Simulation summary

TiTaSb (I4/mmm)
functional: DFT-PBEsol
density of states within about 0.2 eV of the Fermi level: 0.624 states/eV per atom

Sc2AsTe (R-3m), (10-10) surface, 11.3 Å film
functional: DFT-PBEsol
density of states within about 0.2 eV of the Fermi level: 0.571 states/eV per atom

Mg4Zr5 (100) surface (I4/mmm), 9.4 Å slab
functional: DFT-r2SCAN
density of states within about 0.2 eV of the Fermi level: 1.082 states/eV per atom

triiron aluminide (100) surface (I4/mmm), 4.0 Å slab
functional: DFT-PBEsol
density of states within about 0.2 eV of the Fermi level: 0.840 states/eV per atom
spin polarisation near the Fermi level: -25.75 %
largest spin moment on one atom: 2.400 μB

SrPdIn (10-10) surface (P-62m), 19.6 Å slab
functional: HISS
remark: doubtful
density of states within about 0.2 eV of the Fermi level: 0.441 states/eV per atom

MgCeSn2 (100) surface (I-42m), 8.2 Å slab
functional: DFT-PBEsol
density of states within about 0.2 eV of the Fermi level: 2.461 states/eV per atom
spin polarisation near the Fermi level: 75.85 %
largest spin moment on one atom: 0.795 μB

Pd2Ni, film with its surfaces parallel to the (001) planes, ≈12-Å-thick layer, film plane {110} in the underlying cubic frame, outermost Pd exchanged for Rh
functional: DFT-HSE06
density of states within about 0.2 eV of the Fermi level: 0.357 states/eV per atom
spin polarisation near the Fermi level: -41.36 %
largest spin moment on one atom: 1.427 μB

MgCu5, (110) film, about 10 Å thick ({311} on the underlying cubic axes)
functional: DFT-r2SCAN
density of states within about 0.2 eV of the Fermi level: 0.334 states/eV per atom

Zr3Se, film with its surfaces parallel to the (110) planes, approximately 8 Å thick, with Sn on the outermost Zr sites
functional: DFT-PBEsol
density of states within about 0.2 eV of the Fermi level: 0.613 states/eV per atom

BaAgSi (Immm)
functional: OFR2
density of states within about 0.2 eV of the Fermi level: 0.638 states/eV per atom

PtAg (010) surface (Pmmn), 9.4 Å slab
functional: DFT-PBEsol
remark: doubtful: the cells may differ in a second way, such as a distortion that only some of them made, so their differences needn't come from the stated change
density of states within about 0.2 eV of the Fermi level: 0.608 states/eV per atom

Mg4CuZn (100) surface (I422), 9.8 Å slab
functional: r²SCAN+D3(BJ)
remark: doubtful
density of states within about 0.2 eV of the Fermi level: 0.459 states/eV per atom

Ca3CuN2O (110) surface (P4/mmm), 7.4 Å slab
functional: BEEF-vdW
density of states within about 0.2 eV of the Fermi level: 0.629 states/eV per atom

Sc4Ir3 (R-3m)
functional: DFT-HSE06
density of states within about 0.2 eV of the Fermi level: 0.546 states/eV per atom

MnRu5Al4 (110) surface (P4/mmm), 4.2 Å slab
functional: PBEsol+SOC
density of states within about 0.2 eV of the Fermi level: 1.252 states/eV per atom
largest spin moment on one atom: 2.784 μB
largest orbital moment on one atom, in size: 0.036 μB

VFe2Pt3 (P4/mmm)
functional: DFT-PBEsol
density of states within about 0.2 eV of the Fermi level: 0.729 states/eV per atom
spin polarisation near the Fermi level: -3.49 %
shear modulus (Hill average): 125.8 GPa
Young's modulus (Hill average): 321.4 GPa
elastic constant C11: 475.8 GPa
elastic constant C12: 82.29 GPa

V2Mo3Cr4 (P-3m1)
functional: HSEsol
density of states within about 0.2 eV of the Fermi level: 0.388 states/eV per atom

Ti5PtZn2 (I4/mmm)
functional: DFT-PBEsol
density of states within about 0.2 eV of the Fermi level: 1.126 states/eV per atom
elastic constant C11: 153.2 GPa
elastic constant C12: 151.7 GPa
elastic constant C13: 110.6 GPa
elastic constant C33: 216.7 GPa
elastic constant C44: 57.60 GPa

V5Pd (C2/m)
functional: MS-PBEl
density of states within about 0.2 eV of the Fermi level: 0.862 states/eV per atom

CaIrGa4 (001) surface (Pmma), 13.8 Å slab
functional: DFT-r2SCAN
density of states within about 0.2 eV of the Fermi level: 0.388 states/eV per atom

TaRu3Si2 (P4/mmm)
functional: DFT-HSE06
density of states within about 0.2 eV of the Fermi level: 0.463 states/eV per atom

MgNi2Al (110) surface (P4/mmm), 4.1 Å slab
functional: mBEEF
density of states within about 0.2 eV of the Fermi level: 0.724 states/eV per atom

BaSrAl2 (110) surface (Cmcm), 4.4 Å slab
functional: DFT-PBEsol
density of states within about 0.2 eV of the Fermi level: 0.785 states/eV per atom

PtNb2Se6 (C2/m), 2D sheet, 1 ML
functional: BEEF-vdW
density of states within about 0.2 eV of the Fermi level: 0.206 states/eV per atom

Cu2In2Sb (100) surface (C2/m), 12.9 Å slab
functional: optB86b-vdW
density of states within about 0.2 eV of the Fermi level: 0.461 states/eV per atom

Pd2Te2SeS (P3m1), 2D sheet, 1 ML
functional: DFT-r2SCAN
density of states within about 0.2 eV of the Fermi level: 0.355 states/eV per atom

diyttrium carbide (001) surface (Fd-3m), 12.8 Å slab
functional: DFT (LDA)
density of states within about 0.2 eV of the Fermi level: 0.963 states/eV per atom

SrPtZn, film with its surfaces parallel to the (10-10) planes, ca. 12 Å thick, in the ordered crystal's own setting, outermost Sr sites occupied by La
functional: DFT-HSE06
remark: doubtful
density of states within about 0.2 eV of the Fermi level: 0.377 states/eV per atom

LaGa3Al (100) surface (I4mm), 6.7 Å slab
functional: DFT-HSE06
remark: doubtful
density of states within about 0.2 eV of the Fermi level: 0.320 states/eV per atom

Ru2CoNi2Al3 (11-20) surface (R3m), 6.1 Å slab
functional: DFT-PBEsol
density of states within about 0.2 eV of the Fermi level: 0.904 states/eV per atom
spin polarisation near the Fermi level: -32.55 %
largest spin moment on one atom: 1.817 μB

TiPdZn2 (F-43m), (110) surface, 6.5 Å film
functional: optB88-vdW
density of states within about 0.2 eV of the Fermi level: 0.933 states/eV per atom

Nb5Ir4Pd (101) surface (P4/mmm), 11.2 Å slab
functional: DFT-PBEsol
density of states within about 0.2 eV of the Fermi level: 0.851 states/eV per atom